normal-density SiO$_2$ continuous random network generated by bond switching, reaction Si-O + HBr → Si-Br + H-O of one molecule with one Si-O bond, attack on the Si of an SiO4 unit at one 1.64 Å bond chosen for a low saddle point, leaving O shared by 2 Si with a bridging angle of 113° by PBE0-D3(BJ) on r2SCAN+rVV10 geometries (remark: the glass is a bond-switching model) => computed Γ-point band gap of the cell before the molecule is introduced 8.31 eV, computed supercell band gap at Γ with the unreacted molecule nearby 7.09 eV, computed E$_g$ (supercell, Γ, product state) 7.61 eV
Si$_{44}$O$_{66}$ model of amorphous SiOₓ with x = 1.5, reaction Si-O + HCl → Si-Cl + H-O of one molecule with one Si-O bond, at one Si–O bond taken as typical, 1.63 Å long and at 146° to the leaving atom's other bond, attacked Si coordinated to 3 O and 1 Si, leaving O to 2 Si by PBE0-D3(BJ) on r2SCAN+rVV10 geometries (remark: the glass is a bond-switching model; the attacked bond doesn't fully break) => computed band gap E$_g$ at Γ for the transition structure 4.40 eV, computed E$_g$ (supercell, Γ, product state) 4.52 eV
a-Ta$_2$O$_5$, reaction Ta-O + HCl → Ta-Cl + H-O of one molecule with one Ta-O bond, breaking one 2.01 Å bond, chosen for its low saddle-point energy, between an attacked Ta with 5 O ligands and a leaving O linking 3 Ta at 100° and 141° to the bond by PBE0-D3(BJ) on r2SCAN+rVV10 geometries (remark: a learned potential made the glass) => computed Γ-point band gap of the cell before the molecule is introduced 5.52 eV, computed supercell band gap at Γ with the unreacted molecule nearby 5.41 eV
a-Y$_2$O$_3$, reaction Y-O + H2 → Y-H + H-O of one molecule with one Y-O bond, reaction at one typical 2.49 Å bond, where the attacked Y has 5 O ligands and the departing O binds 4 Y at 102°, 114° and 115° to that bond by PBE0-D3(BJ) on r2SCAN+rVV10 geometries (remark: a learned potential made the glass) => computed Γ-point band gap of the cell before the molecule is introduced 5.94 eV
a-MgSiO$_3$, reaction Mg-O + NH3 → Mg-NH2 + H-O of one molecule with one Mg-O bond, one site picked for a low TS, d(Mg–O) = 1.97 Å, CN(attacked Mg) = 4 O, CN(leaving O) = 1 Si + 2 Mg, angles to the bond at O = 91°, 141° by r2SCAN+rVV10 (remark: a learned potential made the glass) => computed Γ-point band gap of the cell before the molecule is introduced 4.46 eV, computed supercell band gap at Γ with the unreacted molecule nearby 4.73 eV
amorphous InGaZnO4, reaction Ga-O + CH3OH → Ga-OCH3 + H-O of one molecule with one Ga-O bond, at one 1.86 Å bond picked as typical, with the attacked Ga bonded to 5 O, and the leaving O to 2 Ga, 1 In and 1 Zn at angles of 91°, 100° and 158° to the bond by r2SCAN+rVV10 (remark: a learned potential made the glass) => computed Γ-point band gap of the cell before the molecule is introduced 1.49 eV, computed supercell band gap at Γ with the unreacted molecule nearby 1.22 eV
a-Zn$_2$SiO$_4$, reaction Si-O + NH3 → Si-NH2 + H-O of one molecule with one Si-O bond, at one 1.63 Å bond chosen for a low-energy saddle point, where the Si under attack has 4 O neighbours and the leaving O has 1 Si and 2 Zn, its other bonds lying at 112° and 141° to this one by PBE0-D3(BJ) on r2SCAN+rVV10 geometries (remark: a learned potential made the glass) => computed Γ-point band gap of the cell before the molecule is introduced 4.84 eV, computed supercell band gap at Γ with the unreacted molecule nearby 4.94 eV
amorphous La2Si2O7, reaction Si-O + HCl → Si-Cl + H-O of one molecule with one Si-O bond, at one 1.6 Å bond picked for a low transition state, with the attacked Si bonded to 4 O, and the leaving O to 1 Si and 2 La at angles of 95° and 116° to the bond by PBE0-D3(BJ) on r2SCAN+rVV10 geometries (remark: a learned potential made the glass; the molecule falls apart with no barrier; the attacked bond doesn't fully break) => computed E$_g$ (supercell, Γ, product state) 6.55 eV
a-Nb$_2$O$_5$, reaction Nb-O + H2S → Nb-SH + H-O of one molecule with one Nb-O bond, breaking one 3.39 Å bond, chosen for its low saddle-point energy, between an attacked Nb with 5 O ligands and a leaving O linking 2 Nb at 113° and 134° to the bond by PBE0-D3(BJ) on r2SCAN+rVV10 geometries (remark: a learned potential made the glass; the attacked bond doesn't fully break) => computed E$_g$ (supercell, Γ, product state) 3.87 eV
amorphous GeSe2, reaction Se-Se + HCl → Se-Cl + H-Se of one molecule with one Se-Se bond, at one 2.44 Å bond picked as typical, with the attacked Se bonded to 1 Ge and 1 Se, and the leaving Se to 1 Ge and 1 Se at an angle of 93° to the bond by PBE0-D3(BJ) on r2SCAN+rVV10 geometries (remark: a learned potential made the glass; the gap nearly closes, so one determinant may be unreliable) => computed band gap E$_g$ at Γ for the transition structure 1.24 eV
a-Hf$_2$Si$_2$O$_5$N$_2$, reaction Si-O + HCl → Si-Cl + H-O of one molecule with one Si-O bond, one typical site, d(Si–O) = 1.7 Å, attacked Si bound to 3 O + 1 N, leaving O to 2 Si + 1 Hf, ∠(attacked–leaving–neighbor) = 121°, 127° by PBE0-D3(BJ) on r2SCAN+rVV10 geometries (remark: a learned potential made the glass; the molecule splits at another bond first) => computed E$_g$ (supercell, Γ, product state) 4.92 eV
SiO$_2$ (amorphous, Si:OH = 6:1, model formula Si$_{36}$O$_{75}$H$_6$), reaction Si-O + HBr → Si-Br + H-O of one molecule with one Si-O bond, scission of a representative 1.61 Å bond, with 4 O around the attacked silicon and 2 Si subtending 170° at the leaving oxygen by PBE0-D3(BJ) on r2SCAN+rVV10 geometries (remark: the glass is a bond-switching model; the attacked bond doesn't fully break) => computed E$_g$ (supercell, Γ, product state) 6.80 eV
borophosphosilicate glass with three B and two P to 14 Si (modelled as Si28B6P4O75), reaction B-O + CH3OH → B-OCH3 + H-O of one molecule with one B-O bond, at one 1.35 Å bond picked as typical, with the attacked B bonded to 3 O, and the leaving O to 1 B and 1 Si at an angle of 149° to the bond by PBE0-D3(BJ) on r2SCAN+rVV10 geometries (remark: the glass is a bond-switching model) => computed Γ-point band gap of the cell before the molecule is introduced 7.73 eV, computed supercell band gap at Γ with the unreacted molecule nearby 7.75 eV
a-WO$_3$, reaction W-O + H2 → W-H + H-O of one molecule with one W-O bond, at one 1.7 Å bond picked for a low product, with the attacked W bonded to 4 O, and the leaving O to 1 W by PBE0-D3(BJ) on r2SCAN+rVV10 geometries (remark: a learned potential made the glass; its cells are open ones, with large voids; reducing the cations instead may be far more favourable; the attacked bond doesn't fully break) => computed band gap E$_g$ at Γ for the transition structure 4.20 eV, computed E$_g$ (supercell, Γ, product state) 4.37 eV